DFT results

Q: What does MS0 give for Mn2Fe4SiGe in P4/mmm?
A: The magnetic moment per atom is 0.75 μ_B/atom.

Task: estimate the r2SCAN+rVV10 result for Mo6Co7 in R-3m.
Answer: magnetic moment per atom 0.88 μ_B/atom